Ru, substitutional Ti (Ti_{Ru}) | GGA-PBEsol (remark: this method missed its lab check) | relaxation volume 1.6 Å³ | slope of the formation energy with tensile biaxial strain in the (001) plane -30 meV/% | slope of the formation energy with tensile strain under uniaxial stress along [100] -11 meV/%
amorphous InGaZnO_x (In/Ga/Zn molar ratio 5/1/3), O atom (bonded to 3 In; 3.94 Å from the defect) at an O vacancy holding two H (charge 0; as two H on metals; the missing O was bonded to 2 In and 1 Zn; nearest metals In at 2.1 Å, In at 2.1 Å, Zn at 2.2 Å, In at 3.2 Å and Zn at 3.2 Å) | HSE06 on r²SCAN geometries (remark: such values missed their lab check; a learned potential made the glass) | quadrupole coupling C_Q of ¹⁷O 2.53 MHz
isolated neutral Co–Cu atom pair, lowest electronic state found, relative to the separate atoms | scalar-relativistic MP2 (remark: not checked against measurements) | interaction energy (0.6 Å apart) 632.8 eV | interaction energy (0.7 Å apart) 361.2 eV | interaction energy (1.1 Å apart) 47.90 eV | interaction energy (1.2 Å apart) 28.35 eV | interaction energy (1.3 Å apart) 17.73 eV | interaction energy (1.5 Å apart) 6.441 eV
Al substituting for Hf at a (011)-oriented head-to-tail 90° domain wall in ferroelectric orthorhombic Hf0.5Zr0.5O2 (Pca21), a twin that exchanges b and c, by the operation (a,c,b), cations ordered in planes that alternate along a, charge -1, defect at (0, 0, 0) of the non-polar parent's cell, one defect per 75 Å² of wall, wall moving with oxygen staying in its cation tetrahedron | LDA on r²SCAN+rVV10 geometries (remark: not checked against measurements; the periodic cell distorts the wall's potential step; the wall slides freely from some places; uncorrected for its images' field, which can attract the wall) | highest overall climb for the wall to pass the defect (easier direction) 0.365 eV | highest overall climb for the wall to pass the defect (harder direction) 0.428 eV
gas-phase electron–POCl2 collision process yielding the POCl⁺ fragment ion, a neutral Cl atom and 2 free electrons | r²SCAN-D4//ωB97X-D3(BJ) (remark: not checked against measurements) | thermochemical threshold energy at 0 K 12.74 eV
Ga1 N1, As–O defect pair (As_{N}–O_{N}), charge +1 | r²SCAN (remark: such values missed their lab check) | initial-state N 1s binding-energy shift from the perfect crystal (mean over 2 atoms 3.5 Å from the defect's centre) 0.52 eV | initial-state N 1s binding-energy shift from the perfect crystal (one atom 3.9 Å from the defect's centre) 0.56 eV | initial-state N 1s binding-energy shift from the perfect crystal (mean over 2 atoms 4.1 Å from the defect's centre) 0.46 eV | initial-state N 1s binding-energy shift from the perfect crystal (mean over 2 atoms 4.5 Å from the defect's centre) 0.45 eV
wet-etch step in which aqueous H3O⁺ hydrolyzes the Si-C bond of a Si(OH)3-CH2SiH3 cluster representing SiC or SiCO, 4 further explicit waters, etchant at 1 mol/L, direct path with no adduct | r²SCAN-D4/SMD//B3LYP-D4 (remark: this method missed its lab check; probably too high, as the hydronium must stay beside the bond) | Gibbs energy barrier at 25 °C (largest rise from the reactants or any minimum reached first) 142.6 kJ/mol | log10 of the Eyring rate per bond in s⁻¹ (25 °C, 1 mol/L of etchant) -12.2
monoclinic (P21/c) HfO2 with La on 6.25% of the cation sites, Sc on 6.25% of the cation sites and compensating vacancies on 3.12% of the O sites, stress-free, one quasi-random Hf28La2Sc2O62 cell | DFT-LDA | mean static permittivity (at fixed strain) 18.1 | lowest principal static permittivity (at fixed strain) 15.7 | middle principal static permittivity (at fixed strain) 18.4 | highest principal static permittivity (at fixed strain) 20.2
As2Se3 (C2/m), Cu on As's site, on the 4i site with 6 Se neighbours at a mean 2.68 Å | r²SCAN+rVV10 with HSE06 band edges (remark: less sure for a partly filled d or f shell; this method missed its lab check) | transition level above valence band (0/-1) 0.23 eV | transition level below conduction band (0/-1) 0.84 eV | transition level above valence band (-1/-2) 0.59 eV | transition level below conduction band (-1/-2) 0.47 eV
system of two uncharged Ba atoms in free space, lowest electronic state found, spin-unrestricted | scalar-relativistic r²SCAN | net number of unpaired spins (0.4 Å apart) 2 | net number of unpaired spins (0.45 Å apart) 2 | net number of unpaired spins (0.5 Å apart) 0.00 | net number of unpaired spins (0.6 Å apart) 0.00 | net number of unpaired spins (0.8 Å apart) 4 | net number of unpaired spins (0.9 Å apart) 2
the gas-phase oxidative addition Ru(chd)(CO)2 + H2O → RuH(chd)(OH)(CO)2, chd: 1,3-cyclohexadiene | transition-state theory with Eckart tunneling on r²SCAN-D4//ωB97X-D3(BJ) (remark: the same calculation in ωB97M-V missed its lab check on rates; part of the path wasn't followed, so the barrier may be higher; may be far slower at low pressure) | log10 of the rate constant in cm³ molecule⁻¹ s⁻¹ (100 °C, high-pressure limit) -26.1 | log10 of the rate constant in cm³ molecule⁻¹ s⁻¹ (200 °C, high-pressure limit) -23.5 | log10 of the rate constant in cm³ molecule⁻¹ s⁻¹ (300 °C, high-pressure limit) -21.8 | log10 of the rate constant in cm³ molecule⁻¹ s⁻¹ (400 °C, high-pressure limit) -20.5
aqueous-phase Si–N bond breaking by HCl in silicon nitride modeled by the Si(NHSiH3)3-NH2 cluster, 3 further explicit waters, etchant at 1 mol/L, its parts already together, associative path | PBE0-D3(BJ)/SMD//B3LYP-D4 (remark: this method missed its lab check) | Gibbs energy of the reactant complex relative to the separated reactants (25 °C) -37.2 kJ/mol | Gibbs energy of the first transition state relative to the separated reactants (Si-Cl forms, 25 °C) 16.7 kJ/mol | Gibbs energy of the intermediate relative to the separated reactants (adduct, 25 °C) 1.5 kJ/mol | Gibbs energy of the second transition state relative to the separated reactants (Si-N breaks, 25 °C) 27.6 kJ/mol | Gibbs energy of the product complex relative to the separated reactants (25 °C) -1.0 kJ/mol
P42/nmc tetragonal ZrO2 containing 3.12% indium and 3.12% niobium on the metal sites, stress-free, one quasi-random Zr30InNbO64 cell | DFT-LDA (remark: the same calculation in r2SCAN+rVV10 missed its lab check) | energy relative to the polar Pca21 phase 12.4 meV per formula unit
perovskite SrTiO3 with 1 Nb for Ti and 1 N for O in 4 formula units, lowest arrangement found, stress-free, space group P4, pseudocubic axes a ≤ b ≤ c | PBEsol on r²SCAN+rVV10 geometries (remark: not checked against measurements) | mean Born effective charge of Sr along a 2.52 e | mean Born effective charge of Sr along b 2.52 e | mean Born effective charge of Sr along c 2.59 e | mean Born effective charge of Ti along a 7.08 e | mean Born effective charge of Ti along b 7.08 e | mean Born effective charge of Ti along c 6.42 e
the reaction Rh(C2H4)* → Rh* + C2H4* on Rh(111) | harmonic transition-state theory on RPBE//rev-vdW-DF2 | log10 of the forward rate constant in s⁻¹ (200 °C) 3.4 | log10 of the forward rate constant in s⁻¹ (300 °C) 4.9 | log10 of the forward rate constant in s⁻¹ (400 °C) 6.0 | log10 of the backward rate constant in s⁻¹ (300 °C, per site at unit coverages) 10.4
gas-phase ligand exchange between Co(CH2CHCH2)(CO)3 and AlCl3 to form CoCl(CO)3 and Al(CH2CHCH2)Cl2 | PW6B95-D3(BJ)//ωB97X-D3(BJ) (remark: not checked against measurements) | reaction enthalpy at 298 K 57.4 kJ/mol
amorphous form of In2O3, O atom (bonded to 4 In; 3.42 Å from the defect) at an O vacancy holding one H (charge -1; as H on metal; the missing O was bonded to 3 In; nearest metals In at 1.8 Å, In at 1.9 Å, In at 2.2 Å, In at 3.5 Å and In at 3.5 Å) | r²SCAN (remark: not checked against measurements; a learned potential made the glass; it may ionize in a larger cell; metals trap two of the electrons, and in HSE06 such forms are almost never as stable as charge +1; without the cell's charged background, about 0.2 eV higher per unit of positive charge; with the core hole its sign may differ) | initial-state O 1s binding-energy shift (relative to its element's mean in the defect-free film) 0.14 eV | initial-state O 1s binding-energy shift (relative to the same atom without the defect) -0.13 eV
bare (110) face of molybdenum, inhibitor layer of butyltrihydroxysilane (bound by Si(nBu)(OH)3 → SiC4H11O3* + ½ H2), 1.54 nm² cell | RPBE//r²SCAN+rVV10 (remark: r2SCAN+rVV10 missed its lab check on layers' densities and losses) | reaction energy per added molecule (from 3.9 to 4.6 per nm²) 0.01 eV
gaseous TaCl4(NEt2), name: tetrachloro(diethylamido)tantalum | binary-encounter-Bethe (BEB) theory on Hartree-Fock orbitals with an ωB97M-V threshold (remark: not checked against measurements; Hartree-Fock's electronic state may differ from DFT's) | electron-impact ionization rate coefficient (Maxwellian electrons, kT = 2 eV) 4e-16 m³/s | electron-impact ionization rate coefficient (Maxwellian electrons, kT = 3 eV) 4e-15 m³/s | electron-impact ionization rate coefficient (Maxwellian electrons, kT = 5 eV) 3.1e-14 m³/s | electron-impact ionization rate coefficient (Maxwellian electrons, kT = 10 eV) 1.8e-13 m³/s
dissociative electron capture by B(NH2)3 in the gas phase giving B(NH2)2 + NH2⁻ | ωB97M-V//ωB97X-D3(BJ) (remark: not checked against measurements) | thermochemical threshold energy at 0 K 4.75 eV
Zr in place of Nb at the 180° domain wall on (11-20) in R3c LiNbO3, the Y wall, charge -1, defect at (0, 0, 0) of the non-polar parent's rhombohedral cell, one defect per 82 Å² of wall | HSE06 on r²SCAN+rVV10 geometries (remark: not checked against measurements) | barrier for the same area of wall without the defect 0.219 eV
N dopant at the O site of amorphous In-Zn-O with cation ratio In:Zn = 5:1, at an O site originally bonded to Zn at 2.04 Å, In at 2.27 Å, In at 2.32 Å, In at 2.43 Å, In at 2.53 Å, Fermi level at the conduction band minimum, against ½N2 and ½O2 | HISS (remark: a learned potential made the glass; not checked against measurements, and a related check on crystals missed; one site in one model) | formation energy (charge +1) 5.31 eV | formation energy (charge -1) 3.94 eV
amorphous Si3N4 with 4.3 NH2 and 4.3 NH per nm², reaction N-H* + Ru(cymene)(chd) → N-Ru(cymene)(chd·H)* (Ru(cymene)(chd) = (1,3-cyclohexadiene)(p-cymene)ruthenium) at a full inhibitor layer of acetylacetone (enol) (bound by Hacac + NH2* → C5H7O2* + NH3; 3.4 per nm²), less one molecule per cell,, 1.16 nm² cell, gas at 10 Pa | transition-state theory on rev-vdW-DF2//r²SCAN+rVV10 (remark: not checked against measurements; a by-product's leaving isn't counted; a higher saddle may lie on the way; a spectator ligand has slipped on or left its metal; crowded by its periodic images; from a constrained structure, not a true saddle; its edge-sharing tetrahedra may be unusually reactive; one patch of a glass that a learned potential made; other bonds change too; the slab has a lower form; with estimated vibrations) | log10 of the net rate per site in s⁻¹, ignoring competing reactions (150 °C) -49.7 | log10 of the net rate per site in s⁻¹, ignoring competing reactions (250 °C) -40.4 | log10 of the net rate per site in s⁻¹, ignoring competing reactions (350 °C) -34.0
Co/Si-terminated CoSi2(110) with one outermost Co atom replaced by Al | rev-vdW-DF2 | height of Al above the clean surface's top atoms 0.55 Å | displacement of Al from the lattice site 0.55 Å | distance from Al to the nearest Si 2.59 Å | Bader charge of Al 1.23 e | largest displacement of a host atom 0.28 Å
hydroxylated monoclinic HfO2(001) surface with a bridging OH density of 7.6 nm⁻², reaction O-H* + O-Hf(NEtMe)3* → (O)2Hf(NEtMe)2* + HNEtMe (later ligand exchange; following O-H* + Hf(NEtMe)4 → O-Hf(NEtMe)3* + HNEtMe; the grafted Hf is bonded to two O and one OH of the surface), 1.06 nm² cell | transition-state theory on RPBE//r²SCAN+rVV10 (remark: r2SCAN+rVV10 missed its lab check on barriers) | log10 of the rate constant of crossing the barrier in s⁻¹ (100 °C) 10.2 | log10 of the rate constant of crossing the barrier in s⁻¹ (200 °C) 10.8 | log10 of the rate constant of crossing the barrier in s⁻¹ (300 °C) 11.1 | log10 of the rate constant of crossing the barrier in s⁻¹ (400 °C) 11.4
amorphous InGaZnO_x (In/Ga/Zn molar ratio 2/3/1), 102 O atoms, defect-free, quenched sample 2 | HSE06 on r²SCAN geometries (remark: such values missed their lab check; a learned potential made the glass) | mean size of the quadrupole coupling C_Q of ¹⁷O (over all) 4.33 MHz | mean size of the quadrupole coupling C_Q of ¹⁷O (over the 64 bonded to 3 metals) 5.23 MHz | mean size of the quadrupole coupling C_Q of ¹⁷O (over the 37 bonded to 4 metals) 2.73 MHz
isolated neutral C–Y atom pair, lowest electronic state found, head-on collision, by centre-of-mass energy | scalar-relativistic Hartree-Fock (remark: not checked against measurements) | distance of closest approach (at 3000 eV) 0.2489 Å
C2H6 on an amorphous SiO2 film surface with [OH] = 4.1 nm⁻², coverage 0.69 per nm², intact | r²SCAN+rVV10 (remark: one small patch, and a learned potential made the glass; the surface is metastable, as it has a lower form) | shortest nonbonded distance from adsorbate C to surface H 2.37 Å | largest change in C-H bond length on adsorption 0.004 Å | largest change in C-C bond length on adsorption 0.003 Å
amorphous Ga-Zn-O with Ga:Zn = 5:1, Ga atom (bonded to 5 O; 2.91 Å from the defect) at interstitial H (charge -1; as H on metal; nearest metals Ga at 1.6 Å, Ga at 2.4 Å, Ga at 2.9 Å, Ga at 3.0 Å and Zn at 3.1 Å) | r²SCAN (remark: such values missed their lab check; a learned potential made the glass; usually not the lowest form at this charge; the sign means little, as η is near 1) | quadrupole coupling C_Q of ⁷¹Ga 11.1 MHz | field-gradient asymmetry η 0.94
SiF2I2 adsorbed on Si-terminated hexagonal MoSi2(10-11) | rev-vdW-DF2 | zero-point energy change on adsorption 0.02 eV | net Bader charge on the adsorbate 0.01 e | work function change on adsorption (one adsorbate per 1.07 nm²) -0.02 eV | highest harmonic wavenumber of the adsorbate 918 cm-1
the reaction MoO(NH3)Cl3* → MoO(NH3)Cl2* + Cl* on Mo/N-terminated β-Mo2N(001) | r²SCAN+rVV10//rev-vdW-DF2 (remark: this method puts whole depositions too far uphill) | reaction energy (each species adsorbed separately) 0.11 eV
a free-standing (111) film of 5 cation layers cut from polar orthorhombic (Pca21) ZrO2, polar axis c, with 4 H2O taken up on each face and 1 × (H⁺ taken off on the positive face and H⁺ added on the negative face) per 46 Å² cell | r²SCAN+rVV10 (remark: not checked against measurements) | polar displacement in the film's middle as a share of the bulk's (along the bulk's direction) 105 % | polar displacement of the cations relative to the anions in the film's middle (in-plane magnitude) 0.243 Å | polar displacement of the cations relative to the anions in the film's middle (toward the positive face) 0.181 Å